DFT results

- 4H-SiC (space group P63mc), B on Si's site next to O on C's site, in its lowest form at each charge: DD-r2SCAN (remark: not checked against measurements) defect relaxation volume for q = 0 -5.6 Å^3, rate of change of formation energy with (001) in-plane biaxial tensile strain at charge 0 88 meV/%, strain derivative of the defect formation energy for uniaxial stress along [100] (tensile strain positive), charge state 0, minimum over defect orientations -13 meV/%, strain derivative of the defect formation energy for uniaxial stress along [100] (tensile strain positive), charge state 0, maximum over defect orientations 132 meV/%
- monoclinic hafnium oxide (space group P2₁/c, monoclinic), magnesium-on-hafnium substitution (Mg_Hf), ground-state structure at each charge state q: HSE06 (remark: not checked against measurements) defect relaxation volume for q = 0 -0.5 Å^3, rate of change of formation energy with (001) in-plane biaxial tensile strain at charge 0 17 meV/%, strain derivative of the defect formation energy under uniaxial tension along [100], charge state 0 -29 meV/%
- diamond cubic silicon (space group Fd3̄m, cubic), substitutional palladium (Pd_Si), ground-state structure at each charge state q: DD-r2SCAN trace of the relaxation volume tensor for q = +1, EF at the VBM -1.2 Å^3, Ω_rel for q = +1 with EF at the conduction-band minimum -3.9 Å^3, (dE_f/dε_∥)_min over orientations, (001) biaxial strain, tension positive, q = +1, EF = E_VBM -34 meV/%, max. slope of formation energy vs. (001) biaxial tensile strain across orientational variants of the defect, q = +1, EF = VBM 30 meV/%, strain derivative of the defect formation energy for uniaxial stress along [110] (tensile strain positive), charge state +1, EF at the VBM, minimum over defect orientations -65 meV/%, upper limit over orientations of the formation energy vs. tensile strain slope, uniaxial stress along [110], charge +1, Fermi energy at the valence band edge 34 meV/%